We ran r2SCAN on Ga3Y in #221 and found that its density is 6.471 g/cm³, its average distance from each atom to its closest neighbor is 3.002 Å, its lattice parameter a is 4.245 Å and its Ga-site bond length averaged over the 12 nearest neighbours is 3.002 Å.
We ran PBEsol on AlCu2Ni2Ti3 in #25 and found that its density is 6.491 g/cm³, its average distance from each atom to its closest neighbor is 2.465 Å, its lattice parameter a is 4.249 Å, its b is 4.277 Å, its lattice parameter c is 5.842 Å and its Ni-site bond length averaged over the 14 nearest neighbours is 2.720 Å.
We ran PBEsol on GeMn in #198 (-3% uniaxial strain along [001]) and found that its density is 8.402 g/cm³, its average distance from each atom to its closest neighbor is 2.373 Å, its d_min(Ge–first shell) is 2.373 Å, its maximum distance from Ge to its first-shell neighbors is 2.909 Å and its ⟨ε⊥⟩ is 0.694 %.
We ran r²SCAN+rVV10 on CdMg3Se6Sn2 in #99 and found that its density is 4.479 g/cm³, its average distance from each atom to its closest neighbor is 2.656 Å, its lattice parameter a is 5.153 Å, its lattice parameter c is 12.52 Å and its Se-site bond length averaged over the 4 nearest neighbours is 2.715 Å.
We ran r2SCAN on NiCrSb2 in P63/mmc (remark: not the ground state) and found that its density is 7.401 g/cm³, its average distance from each atom to its closest neighbor is 2.662 Å, its lattice parameter a is 3.982 Å, its lattice parameter c is 11.57 Å and its Cr-site bond length averaged over the 8 nearest neighbours is 2.858 Å.
When C6H4ClBi3 in #2 is calculated with rVV10, the density is 5.115 g/cm³, the average distance from each atom to its closest neighbor is 1.441 Å, the lattice parameter a is 7.274 Å, the b is 8.272 Å, the lattice parameter c is 8.494 Å and the average distance from the Bi site to its first coordination shell is 2.350 Å.
We ran PBEsol on CoRh3 in #221 (-0.75% uniaxial strain along [110]) and found that its density is 11.88 g/cm³, its average distance from each atom to its closest neighbor is 2.612 Å, its d_min(Rh–first shell) is 2.612 Å, its maximum distance from Rh to its first-shell neighbors is 2.633 Å and its ⟨ε⊥⟩ is 0.188 %.
We ran rev-vdW-DF2 on Mo3Se4Te2 in Cm (at 4.5 GPa) and found that its density is 7.693 g/cm³, its average distance from each atom to its closest neighbor is 2.538 Å and its Mo-site bond length averaged over the 6 nearest neighbours is 2.617 Å.
We ran HSE06+D3 on CO2 in #62 (started as Pna21) and found that its density is 1.592 g/cm³, its average distance from each atom to its closest neighbor is 1.162 Å, its b is 5.293 Å, its lattice parameter c is 3.788 Å and its d_min(C–any atom) is 1.162 Å. In experiments on CO2 (cubic, Pa-3), the density is 1.56 g/cm³ (194 K).
We ran r²SCAN+D3(BJ) on O2Rh in #166 and found that its density is 6.533 g/cm³, its average distance from each atom to its closest neighbor is 1.990 Å, its lattice parameter a is 3.053 Å, its lattice parameter c is 12.74 Å and its Rh-site bond length averaged over the 6 nearest neighbours is 1.990 Å. Experiment gives O2Rh (P42/mnm) a density of 7.19 g/cm³.
When Au2CuIn in P4/mmm is calculated with r2SCAN, the density is 13.95 g/cm³, the average distance from each atom to its closest neighbor is 2.851 Å, the lattice parameter a is 4.205 Å, the lattice parameter c is 3.852 Å and the Au-site bond length averaged over the 12 nearest neighbours is 2.892 Å.
We ran PBEsol on F6Li2Sn in #146 and found that its density is 3.794 g/cm³, its average distance from each atom to its closest neighbor is 1.989 Å, its lattice parameter a is 5.199 Å, its lattice parameter c is 13.83 Å and its Sn-site bond length averaged over the 6 nearest neighbours is 1.990 Å.
We ran r²SCAN+D3(BJ) on C6Cl6 in #14 and found that its density is 2.118 g/cm³, its average distance from each atom to its closest neighbor is 1.554 Å, its lattice parameter a is 6.895 Å, its b is 5.441 Å, its lattice parameter c is 12.02 Å and its angle between the a and c axes of the conventional cell is 98.04 °.
When Ag2Ni5Zr in #139 is calculated with r2SCAN, the density is 9.359 g/cm³, the average distance from each atom to its closest neighbor is 2.613 Å, the lattice parameter a is 3.822 Å, the lattice parameter c is 14.59 Å and the Ni-site bond length averaged over the 12 nearest neighbours is 2.655 Å.
We ran r²SCAN+D3(BJ) on SbSeBr in P3m1 (P3m1 order with 38% unlike pairs) and found that its density is 5.175 g/cm³, its average distance from each atom to its closest neighbor is 2.850 Å, its lattice parameter a is 4.018 Å and its lattice parameter c is 25.76 Å. When SbSeBr (Pnma) is measured, the density is 5.57 g/cm³ (298 K, X-ray).
We ran r2SCAN on Ti5Zr in #38 and found that its density is 4.974 g/cm³, its average distance from each atom to its closest neighbor is 2.907 Å, its lattice parameter a is 4.720 Å, its b is 3.003 Å, its lattice parameter c is 15.57 Å and its Zr-site bond length averaged over the 14 nearest neighbours is 3.164 Å.
When Bi4Hf2Ta3 in #8 is calculated with r2SCAN, the density is 13.62 g/cm³, the average distance from each atom to its closest neighbor is 2.913 Å, the lattice parameter a is 14.98 Å, the b is 3.714 Å, the lattice parameter c is 10.50 Å and the angle between the a and c axes of the conventional cell is 133.6 °.
We ran r2SCAN on BaCd3O4 in #65 and found that its density is 6.208 g/cm³, its average distance from each atom to its closest neighbor is 2.295 Å, its lattice parameter a is 6.245 Å, its b is 12.49 Å, its lattice parameter c is 3.693 Å and its Cd-site bond length averaged over the 4 nearest neighbours is 2.223 Å.
When VAl2Mo2C5 in R3m is calculated with r2SCAN, the density is 6.062 g/cm³, the average distance from each atom to its closest neighbor is 2.112 Å, the lattice parameter a is 3.000 Å, the lattice parameter c is 37.62 Å and the V-site bond length averaged over the 6 nearest neighbours is 2.087 Å.
When IrNi3Si5Zr3 in #160 is calculated with PBEsol, the density is 6.749 g/cm³, the average distance from each atom to its closest neighbor is 2.377 Å, the lattice parameter a is 3.932 Å, the lattice parameter c is 43.14 Å and the Zr-site bond length averaged over the 10 nearest neighbours is 2.849 Å.
When SiTe2 in P21/c is calculated with r2SCAN, the density is 4.591 g/cm³, the average distance from each atom to its closest neighbor is 2.531 Å, the lattice parameter a is 8.660 Å, the b is 8.953 Å, the lattice parameter c is 16.32 Å and the angle between the a and c axes of the conventional cell is 103.7 °. In the lab, SiTe2 (CdI2 type, P-3m1) shows a density of 4.39 g/cm³ (pycnometry).
We ran r2SCAN on Rh3Zn2 in #166 and found that its density is 10.54 g/cm³, its average distance from each atom to its closest neighbor is 2.638 Å, its lattice parameter a is 2.714 Å, its lattice parameter c is 32.54 Å and its Zn-site bond length averaged over the 12 nearest neighbours is 2.704 Å.
When CsIO2 in #15 is calculated with PBEsol, the density is 5.306 g/cm³, the average distance from each atom to its closest neighbor is 2.154 Å, the lattice parameter a is 7.522 Å, the b is 7.620 Å, the lattice parameter c is 7.229 Å and the angle between the a and c axes of the conventional cell is 118.2 °.
We ran r2SCAN on CrGeO4 in P-421m and found that its density is 5.540 g/cm³, its average distance from each atom to its closest neighbor is 1.887 Å, its lattice parameter a is 4.402 Å, its lattice parameter c is 5.836 Å and its Cr-site bond length averaged over the 6 nearest neighbours is 1.907 Å.